{"formula": "tetragonal RhNi₃ (100)", "sg": "I4/mmm, no. 139", "case": "7.1 Å film", "xc": "DFT-PBEsol", "net magnetization [μ_B/atom]": 0.75}
{"formula": "Ca₂Pd₄InSn", "case": "thin (10-10)-oriented layer, about 8 Å thick", "xc": "DFT-HSE06", "mean density of states in a window of roughly ±0.2 eV centred on E_F [states/eV per atom]": 0.397}
{"formula": "TaNbIn", "sg": "I4mm", "case": "Ga substituting for In, 1 in 9", "xc": "DFT-r2SCAN", "mean density of states in a window of roughly ±0.4 eV centred on E_F [states/eV per atom]": 0.748}
{"formula": "monoclinic CoPTe (010)", "sg": "P2₁/c, no. 14", "case": "11.5 Å film", "xc": "DFT-r2SCAN", "remark": "doubtful: the gap is so narrow that the bands may be crossed or inverted", "calculated lowest direct band-gap energy E_dir [eV]": 0.215}